Computed values

We ran DFT (LDA) on the (100) surface of Si4C (I-4m2) (5.3 Å film) and found that its D(E) averaged from about 0.2 eV below to about 0.2 eV above EF is 0.438 states/eV per atom. When NbMoN2 (P-6m2) is calculated with DFT-PBE, the D(E) averaged from about 0.2 eV below to about 0.2 eV above EF is 0.440 states/eV per atom and the average Fermi velocity is 4.924 10⁵ m/s. When a (100)-oriented surface of CrTiSi2 (Imm2) (film 4.4 angstroms in thickness) is calculated with DFT-PBEsol (remark: doubtful), the D(E) averaged from about 0.2 eV below to about 0.2 eV above EF is 0.890 states/eV per atom. We ran DFT (LDA) on FeB-type lanthanum monosilicide (Pnma) and found that its D(E) averaged from about 0.2 eV below to about 0.2 eV above EF is 0.867 states/eV per atom. When a (010)-oriented surface of NiPdGe2 (P21/m) (film 7.0 angstroms in thickness) is calculated with DFT (LDA), the D(E) averaged from about 0.2 eV below to about 0.2 eV above EF is 0.477 states/eV per atom. We ran DFT-PBEsol on a (110)-oriented surface of SnCu2Au (Cmcm) (film 10.0 angstroms in thickness) (remark: doubtful) and found that its D(E) averaged from about 0.2 eV below to about 0.2 eV above EF is 0.371 states/eV per atom. We ran DFT-PBEsol on a (11-20)-oriented surface of Ga2Y (P6/mmm) (film 8.5 angstroms in thickness) and found that its D(E) averaged from about 0.2 eV below to about 0.2 eV above EF is 0.786 states/eV per atom. We ran DFT (LDA) on IrZr2 (I4/mcm) and found that its D(E) averaged from about 0.2 eV below to about 0.2 eV above EF is 1.182 states/eV per atom. When a (110)-oriented surface of Zn2NiPd (Pmmm) (film 6.5 angstroms in thickness) is calculated with DFT-r2SCAN, the D(E) averaged from about 0.2 eV below to about 0.2 eV above EF is 0.370 states/eV per atom. We ran DFT-PBE on a (010)-oriented surface of HgPd2Pt (C2/m) (film 4.4 angstroms in thickness) and found that its D(E) averaged from about 0.2 eV below to about 0.2 eV above EF is 1.399 states/eV per atom. We ran MS2 on the (0001) surface of Li3Ga2 (R-3m) (13.8 Å film) and found that its D(E) averaged from about 0.2 eV below to about 0.2 eV above EF is 0.380 states/eV per atom. We ran DFT-PBE on a (110)-oriented surface of B2 AlPd (film 10.8 angstroms in thickness) and found that its D(E) averaged from about 0.2 eV below to about 0.2 eV above EF is 0.338 states/eV per atom.